DFT results

Q: What does harmonic transition-state theory on rev-vdW-DF2 give for Ru(CH₂CHCHCH₂)(CO)(ads) → Ru(CH₂CHCHCH₂)(ads) + CO(ads) on Ru(0001) (remark: this method missed its lab check on barriers)?
A: The log10 of the forward rate constant in s⁻¹ (200 °C) is 4.5, the log10 of the forward rate constant in s⁻¹ (300 °C) is 6.1, the log10 of the forward rate constant in s⁻¹ (400 °C) is 7.2 and the log10 of the backward rate constant in s⁻¹ (300 °C, per site at unit coverages) is 7.3.

Q: What does harmonic transition-state theory on RPBE//rev-vdW-DF2 give for the reaction MoCp(CO)* → Mo(CO)* + (Cp)* on Mo(111)?
A: The log10 of the forward rate constant in s⁻¹ (200 °C) is 4.4, the log10 of the forward rate constant in s⁻¹ (300 °C) is 5.9, the log10 of the forward rate constant in s⁻¹ (400 °C) is 6.9 and the log10 of the backward rate constant in s⁻¹ (300 °C, per site at unit coverages) is 6.5.